Formula	System	Theory	Remark	Transition level above valence band of Si (+1/0) [eV]
O vacancy close to the Si(111)/SiO2 interface	1.0 Å from interface 2 in a-SiO2, coordinated by 2 Si	r2SCAN	one site in one model; one charge is only metastable; the same calculation in HSE06 missed its lab check	-2.40